compound & symmetry & system & functional & result \\
\hline
Y$_3$InN & Pm-3m, No. 221 & - & GGA-PBEsol & density of states N(E) averaged over approximately E$_F$ ± 0.4 eV 0.390 states/eV per atom \\
W2GeSi3 & P21/m & As substituting for Ge, 1 in 4 & optB88-vdW & density of states N(E) averaged over approximately E$_F$ ± 0.4 eV 0.186 states/eV per atom \\
D03 Cu$_3$Al & - & Ir at the Al position ($\mathrm{Ir_{Al}}$), 1 of 8 replaced & GGA-PBEsol & density of states N(E) averaged over approximately E$_F$ ± 0.4 eV 0.288 states/eV per atom \\
CaRuB & P4/nmm, No. 129 & - & HSE & density of states N(E) averaged over approximately E$_F$ ± 0.4 eV 0.430 states/eV per atom \\
Hf4Nb2Al3C3 & C2/c & - & r²SCAN & density of states N(E) averaged over approximately E$_F$ ± 0.4 eV 0.332 states/eV per atom \\
CaAg$_2$In$_5$ & Immm, No. 71 & Cu at the Ag position ($\mathrm{Cu_{Ag}}$), 1 of 6 replaced & N12 & density of states N(E) averaged over approximately E$_F$ ± 0.4 eV 0.334 states/eV per atom \\
TaMo$_3$Se$_7$Te & P1, No. 1 & P at the Se position ($\mathrm{P_{Se}}$) (site 1 of 7), 1 of 14 replaced & GAM & density of states N(E) averaged over approximately E$_F$ ± 0.4 eV 0.421 states/eV per atom \\
Sr$_4$PdAu$_3$ & Pmm2, No. 25 & - & N12 & density of states N(E) averaged over approximately E$_F$ ± 0.4 eV 0.510 states/eV per atom \\
Ir$_7$Ni & Fm-3m, No. 225 & - & GGA-PBEsol & density of states N(E) averaged over approximately E$_F$ ± 0.4 eV 1.121 states/eV per atom; spin polarisation of the electronic states near the Fermi level 0.37 %; largest single-site spin moment (m$_{max}$) 0.887 Bohr magnetons \\
Ti$_3$FeCoIr & I4/mmm, No. 139 & - & r²SCAN & density of states N(E) averaged over approximately E$_F$ ± 0.4 eV 0.532 states/eV per atom; spin polarisation of the electronic states near the Fermi level 47.92 %; largest single-site spin moment (m$_{max}$) 1.582 Bohr magnetons \\
La$_3$Pd & Cmcm, No. 63 & - & r²SCAN & density of states N(E) averaged over approximately E$_F$ ± 0.4 eV 1.267 states/eV per atom \\
FeAl$_2$ & Fd-3m, No. 227 & - & PBEsol+SOC & density of states N(E) averaged over approximately E$_F$ ± 0.4 eV 0.653 states/eV per atom \\
PtNi$_3$Ge$_2$ & P4mm, No. 99 & Pb at the Ge position ($\mathrm{Pb_{Ge}}$) (next to 5 Ni and 4 Pt), 1 of 8 replaced & HSEsol & density of states N(E) averaged over approximately E$_F$ ± 0.4 eV 0.209 states/eV per atom \\
La$_2$AgSi$_3$ & Fmmm, No. 69 & neutral La vacancy ($\mathrm{V_{La}}$) (next to 2 Ag and 10 Si), periodic cell with 24 atoms & GGA-PBEsol & density of states N(E) averaged over approximately E$_F$ ± 0.4 eV 0.460 states/eV per atom \\
IrSn$_2$ & Fm-3m, No. 225 & Nb at the Sn position ($\mathrm{Nb_{Sn}}$), 1 of 16 replaced & AM05 & density of states N(E) averaged over approximately E$_F$ ± 0.4 eV 0.412 states/eV per atom \\
ordered Hf$_{1.5}$Zr$_{0.5}$CTe & P3m1, No. 156 & - & GGA-PBEsol & density of states N(E) averaged over approximately E$_F$ ± 0.4 eV 0.237 states/eV per atom \\